Computed values

HSE06 on r2SCAN geometries gives a Zn atom (bonded to 4 O and 1 H; to 5 O without the defect; 1.93 Å from the defect) at an O vacancy holding one H (charge -1; as H on metal; the missing O was bonded to 2 In and 2 Zn; nearest metals In at 2.0 Å, Zn at 2.0 Å, In at 2.5 Å, Zn at 2.8 Å and Ga at 3.6 Å) in a-InGaZnO₄ (remark: such values missed their lab check; a learned potential made the glass; it may ionize in a larger cell; metals trap two of the electrons, and in HSE06 such forms are almost never as stable as charge +1; the sign means little, as η is near 1) a ⁶⁷Zn C_Q of 22.7 MHz.